DFT results

compound	symmetry	case	theory	remark	resonant phonon-scattering frequency [THz]
4H-SiC	#186	substitutional vanadium on the Si site, 4H polytype, quasi-cubic (k) Si site, charge -1, 2 unpaired electrons	PBEsol (partly with r2SCAN force constants) + T-matrix	not checked against measurements; the defect's scattering is probably a little low; a weak resonance can come from the cell's size; leaves out scattering by the defect's spin or reorientation; from a small supercell, whose images affect the defect strongly; sensitive to a small gap between the defect's levels	4.5
zinc-blende BP	F-43m	Ru on B's site, charge +1	r2SCAN + T-matrix	not checked against measurements	4.0